Simulation summary

[ωB97M-V/C-PCM//B3LYP-D4] aqueous cleavage of the Si-O bond of Si(OSi(OH)3)2F-OSi(OH)3 (a cluster model of SiO2) by HF with H3O⁺, 3 further explicit waters, etchant at 1 mol/L, its parts already together, associative path (remark: this method missed its lab check): Gibbs free energy of activation ΔG‡ at 25 °C for the greatest climb from the reactants or any previously reached minimum = 77.2 kJ/mol, decadic logarithm of the Eyring–Polanyi rate per bond in s⁻¹ at 25 °C with the pre-formed etchant complex at 1 mol dm⁻³ = -0.7
[DLPNO-CCSD(T)/CBS//B3LYP-D4 plus ωB97M-V/SMD solvation] SiF3–CH3 + F⁻(aq) (Si–C cleavage, low-k OSG cluster model), 4 further explicit waters, etchant at 1 mol/L, associative path (remark: this method missed its lab check): Gibbs free energy of activation ΔG‡ at 25 °C for the greatest climb from the reactants or any previously reached minimum = 129.6 kJ/mol, log10 of the per-bond transition state theory rate in s⁻¹ at 25 °C in 1 M etchant = -9.9
[PBE0-D3(BJ)/SMD//B3LYP-D4] cleavage of the Mo–O bond by NH3 in water for the MoO2(OH)-OMoO2OH cluster model of MoO3, 3 further explicit waters, etchant at 1 mol/L, a path on which the metal first binds the new group (remark: this method missed its lab check; the metal has fewer neighbors than in many solids, so may react far more easily than its film; the metal may hold too few waters; ωB97M-V's barriers on metals are below measured ones; forms with a further bridge, which can be much lower, were left out): Gibbs free energy of activation ΔG‡ at 25 °C for the greatest climb from the reactants or any previously reached minimum = 76.0 kJ/mol, log10 of the per-bond transition state theory rate in s⁻¹ at 25 °C in 1 M etchant = -0.5
[PBE0-D3(BJ)/SMD//B3LYP-D4] aqueous Si–Si hydrolysis of the silicon model cluster SiH2(OH)–SiH2SiH3, 3 further explicit waters, in pure water, direct path with no adduct (remark: this method missed its lab check): Gibbs free energy of activation ΔG‡ at 25 °C for the greatest climb from the reactants or any previously reached minimum = 91.4 kJ/mol, log10(k_Eyring/s⁻¹) per bond at 25 °C in pure water = -3.2
[ωB97M-V/C-PCM//B3LYP-D4] reaction of Si(OH)3-F with aqueous H3O⁺ that breaks the Si-F bond by acid hydrolysis, 3 further explicit waters, etchant at 1 mol/L, associative path (remark: this method missed its lab check; probably too high, as the hydronium must stay beside the bond): Gibbs free energy of activation ΔG‡ at 25 °C for the greatest climb from the reactants or any previously reached minimum = 103.9 kJ/mol, log10 of the per-bond transition state theory rate in s⁻¹ at 25 °C in 1 M etchant = -5.4
[r2SCAN-D4/SMD//B3LYP-D4] the aqueous oxidation of the Ge-H bond of Ge(GeH3)2(SiH3)-H (a cluster model of SiGe) by peracetic acid, 3 further explicit waters, etchant at 1 mol/L, one-step oxidation (remark: this method missed its lab check; B3LYP-D4 and ωB97M-V disagree, so the saddle may be misplaced; ωB97M-V's barriers for Ge and SiGe are far above those from measured etch rates): Gibbs free energy of activation ΔG‡ at 25 °C for the greatest climb from the reactants or any previously reached minimum = 60.9 kJ/mol, log10 of the per-bond transition state theory rate in s⁻¹ at 25 °C in 1 M etchant = 2.1
[ωB97M-V/SMD//B3LYP-D4] the aqueous cleavage of the Ge-H bond of GeH(GeH3)2-H (a cluster model of germanium) by acid hydrolysis with H3O⁺, 3 further explicit waters, etchant at 1 mol/L, direct path with no adduct (remark: this method missed its lab check; ωB97M-V's barriers for Ge and SiGe are far above those from measured etch rates): Gibbs free energy of activation ΔG‡ at 25 °C for the greatest climb from the reactants or any previously reached minimum = 140.5 kJ/mol, log10 of the per-bond transition state theory rate in s⁻¹ at 25 °C in 1 M etchant = -11.8, log_10 of the per-bond second-order Eyring rate constant (M⁻¹ s⁻¹) at 25 °C in the dilute limit = -11.8
[PBE0-D3(BJ)/SMD//B3LYP-D4] HF-induced Ge-Ge bond breaking in GeH2(OH)-GeH3 (a germanium cluster model) in water, 3 further explicit waters, etchant at 1 mol/L, an alternative to the lowest path found, direct path with no adduct (remark: this method missed its lab check; ωB97M-V's barriers for Ge and SiGe are far above those from measured etch rates): Gibbs free energy of activation ΔG‡ at 25 °C for the greatest climb from the reactants or any previously reached minimum = 141.0 kJ/mol
[PBE0-D3(BJ)/SMD//B3LYP-D4] the aqueous cleavage of the Ga-Sb bond of GaCl2(H2O)-SbH2 (a cluster model of GaSb) by HBr, 3 further explicit waters, etchant at 1 mol/L, its parts already together, an alternative to the lowest path found, direct path with no adduct (remark: this method missed its lab check; a structure keeps a stray imaginary mode; the vibrations don't confirm a saddle; the metal has fewer neighbors than in many solids, so may react far more easily than its film; the metal may hold too few waters; ωB97M-V's barriers on metals are below measured ones): Gibbs free energy of activation ΔG‡ at 25 °C for the greatest climb from the reactants or any previously reached minimum = 74.5 kJ/mol
[ωB97M-V/SMD//B3LYP-D4] the aqueous cleavage of the Si-Si bond of Si(SiH3)2(OH)-SiH3 (a cluster model of silicon) by HF, no further explicit waters, etchant at 1 mol/L, direct path with no adduct (remark: this method missed its lab check): Gibbs free energy of activation ΔG‡ at 25 °C for the greatest climb from the reactants or any previously reached minimum = 160.6 kJ/mol, log10 of the per-bond transition state theory rate in s⁻¹ at 25 °C in 1 M etchant = -15.3, log_10 of the per-bond second-order Eyring rate constant (M⁻¹ s⁻¹) at 25 °C in the dilute limit = -15.3
[PBE0-D3(BJ)/SMD//B3LYP-D4] the aqueous cleavage of the Si-N bond of SiF3-N(SiH3)2 (a cluster model of silicon nitride) by water (helped by ethylenediamine), 3 further explicit waters, etchant at 1 mol/L, an alternative to the lowest path found, associative path (remark: this method missed its lab check; ωB97M-V's Si-N barriers are far below those from measured etch rates): Gibbs free energy of activation ΔG‡ at 25 °C for the greatest climb from the reactants or any previously reached minimum = 43.7 kJ/mol
[LC-ωPBE-D3(BJ)/SMD//B3LYP-D4] rupture of the Si–N linkage upon OH⁻ attack on Si(NH2)3–NHSiF3 (a molecular model of silicon nitride) in aqueous media, 3 further explicit waters, etchant at 1 mol/L, associative path (remark: this method missed its lab check; ωB97M-V's Si-N barriers are far below those from measured etch rates): Gibbs free energy of activation ΔG‡ at 25 °C for the greatest climb from the reactants or any previously reached minimum = 73.2 kJ/mol, log10 of the per-bond transition state theory rate in s⁻¹ at 25 °C in 1 M etchant = 0.0
[LC-ωPBE-D3(BJ)/SMD//B3LYP-D4] aqueous Si(OH)F2-OSi(OH)3 + HF2⁻ reaction (Si–O cleavage, SiO2 cluster model), 3 further explicit waters, etchant at 1 mol/L, associative path (remark: this method missed its lab check): Gibbs free energy of activation ΔG‡ at 25 °C for the greatest climb from the reactants or any previously reached minimum = 48.8 kJ/mol, log10 of the per-bond transition state theory rate in s⁻¹ at 25 °C in 1 M etchant = 4.3
[LC-ωPBE-D3(BJ)/SMD//B3LYP-D4] oxidation of the Ge–Si bond in GeH2(SiH3)-SiH3 (a cluster model of SiGe) by aqueous H2O2 in the presence of F⁻, 3 further explicit waters, etchant at 1 mol/L, its parts already together, an alternative to the lowest path found, multistep oxidation (remark: this method missed its lab check; ωB97M-V's barriers for Ge and SiGe are far above those from measured etch rates): Gibbs free energy of activation ΔG‡ at 25 °C for the greatest climb from the reactants or any previously reached minimum = 127.5 kJ/mol
[PBE0-D3(BJ)/SMD//B3LYP-D4] the aqueous cleavage of the Sn-O bond of Sn(OH)3-OSn(OH)3 (a cluster model of SnO2) by NH2OH (by its O), 3 further explicit waters, etchant at 1 mol/L, a path on which the metal first binds the new group (remark: this method missed its lab check; the metal has fewer neighbors than in many solids, so may react far more easily than its film; the metal may hold too few waters; ωB97M-V's barriers on metals are below measured ones; forms with a further bridge, which can be much lower, were left out): Gibbs free energy of activation ΔG‡ at 25 °C for the greatest climb from the reactants or any previously reached minimum = 45.3 kJ/mol, log10 of the per-bond transition state theory rate in s⁻¹ at 25 °C in 1 M etchant = 4.9
[PBE0-D3(BJ)/SMD//B3LYP-D4] cleavage of the Zr–O bond by H2SO4 in water for the Zr(OH)3-OZr(OH)3 cluster model of ZrO2, 3 further explicit waters, etchant at 1 mol/L, its parts already together, an alternative to the lowest path found, a path on which the metal first binds the new group (remark: this method missed its lab check; the metal has fewer neighbors than in many solids, so may react far more easily than its film; the metal may hold too few waters; ωB97M-V's barriers on metals are below measured ones; forms with a further bridge, which can be much lower, were left out): Gibbs free energy of activation ΔG‡ at 25 °C for the greatest climb from the reactants or any previously reached minimum = 48.8 kJ/mol